[binary-encounter-Bethe (BEB) theory on G0W0 levels//ωB97X-D3(BJ)] gaseous CoCp(CO)(NMe3), name: carbonyl(cyclopentadienyl)(trimethylamine)cobalt (remark: not checked against measurements; a ground state's spin is unsure): maximum total electron-impact ionization cross section = 31.5 Å², energy of the electron-impact ionisation cross-section maximum = 81 eV
[binary-encounter-Bethe (BEB) theory on Hartree-Fock orbitals with an ωB97M-V threshold] gaseous SnH2Me2, name: dihydridodimethyltin (remark: this method missed its lab check): maximum total electron-impact ionization cross section = 10.7 Å²
[binary-encounter-Bethe (BEB) theory on Hartree-Fock orbitals with an ωB97M-V threshold] gaseous HCl, name: hydrogen chloride (remark: this method missed its lab check): maximum total electron-impact ionization cross section = 3.73 Å²
[binary-encounter-Bethe (BEB) theory on G0W0 levels//ωB97X-D3(BJ)] gaseous Sn(OAc), name: (acetato)tin (remark: this method missed its lab check): maximum total electron-impact ionization cross section = 12.2 Å²
[binary-encounter-Bethe (BEB) theory on G0W0 levels//ωB97X-D3(BJ)] gaseous CrF4, name: chromium tetrafluoride (remark: not checked against measurements): maximum total electron-impact ionization cross section = 7.86 Å², energy of the electron-impact ionisation cross-section maximum = 121 eV
[binary-encounter-Bethe (BEB) theory on Hartree-Fock orbitals with an ωB97M-V threshold] gaseous SiOI, name: iodooxosilicon (remark: this method missed its lab check): maximum total electron-impact ionization cross section = 8.93 Å²
[binary-encounter-Bethe (BEB) theory on G0W0 levels//ωB97X-D3(BJ)] gaseous Ti(NH2)2(NMe2)2, name: diamidobis(dimethylamido)titanium (remark: not checked against measurements): maximum total electron-impact ionization cross section = 28.2 Å², energy of the electron-impact ionisation cross-section maximum = 74 eV
[binary-encounter-Bethe (BEB) theory on Hartree-Fock orbitals with an ωB97M-V threshold] gaseous SeCl(SH), name: chloro(sulfanyl)selenium (remark: this method missed its lab check): maximum total electron-impact ionization cross section = 11.0 Å²
[binary-encounter-Bethe (BEB) theory on G0W0 levels//ωB97X-D3(BJ)] gaseous PFBr2, name: dibromofluorophosphine (remark: this method missed its lab check): maximum total electron-impact ionization cross section = 12.3 Å²
[binary-encounter-Bethe (BEB) theory on G0W0 levels//ωB97X-D3(BJ)] gaseous TaMe2, name: dimethyltantalum (remark: not checked against measurements): maximum total electron-impact ionization cross section = 14.0 Å², energy of the electron-impact ionisation cross-section maximum = 60 eV
[binary-encounter-Bethe (BEB) theory on G0W0 levels//ωB97X-D3(BJ)] gaseous ScCl2(OiPr), name: dichloro(isopropoxo)scandium (remark: not checked against measurements): maximum total electron-impact ionization cross section = 20.6 Å², energy of the electron-impact ionisation cross-section maximum = 74 eV
[binary-encounter-Bethe (BEB) theory on G0W0 levels//ωB97X-D3(BJ)] gaseous CoO, name: cobalt monoxide (remark: not checked against measurements): maximum total electron-impact ionization cross section = 5.91 Å², energy of the electron-impact ionisation cross-section maximum = 102 eV
[binary-encounter-Bethe (BEB) theory on Hartree-Fock orbitals with an ωB97M-V threshold] gaseous ZnMe(nPr), name: methyl(propyl)zinc (remark: this method missed its lab check): maximum total electron-impact ionization cross section = 14.2 Å²
[binary-encounter-Bethe (BEB) theory on G0W0 levels//ωB97X-D3(BJ)] gaseous ReBr3, name: rhenium tribromide (remark: not checked against measurements): maximum total electron-impact ionization cross section = 18.5 Å², energy of the electron-impact ionisation cross-section maximum = 62 eV
[binary-encounter-Bethe (BEB) theory on G0W0 levels//ωB97X-D3(BJ)] gaseous P2, name: diphosphorus (remark: this method missed its lab check): maximum total electron-impact ionization cross section = 7.75 Å²
[binary-encounter-Bethe (BEB) theory on Hartree-Fock orbitals with an ωB97M-V threshold] gaseous SiH2(C2H4), name: (ethylene)dihydridosilicon (remark: this method missed its lab check): maximum total electron-impact ionization cross section = 9.37 Å²